Computed values

Within HSE, Ni7IrGe4 in #164 is found to have a ΔE_f of -0.30 eV/atom.
Within MACE-MPA-0 (machine-learned potential), MgGaAlS3Se in Cm is found to have a ΔE_f of -1.00 eV/atom.
Ga3InAsSb3 in #156 was studied in SevenNet-0 (machine-learned potential), where its ΔE_f equals -0.15 eV/atom.
Within GGA-PBEsol, Pt5Zn3 in Cmmm is found to have a ΔE_f of -0.44 eV/atom.
Within HSE, ScPt6Bi in P4/mmm (remark: doubtful: it includes the strain energy of another functional's geometry) is found to have a ΔE_f of -0.70 eV/atom.
AlCuAg2Sc4 in #166 was studied in r²SCAN, where its ΔE_f equals -0.33 eV/atom.
Within RPA@r2SCAN, ZnPdRhHf in #119 is found to have a ΔE_f of -0.79 eV/atom.
Y3MgLi2S6 in #12 was studied in DFT-LDA (remark: doubtful: it includes the strain energy of another functional's geometry), where its ΔE_f equals -1.96 eV/atom.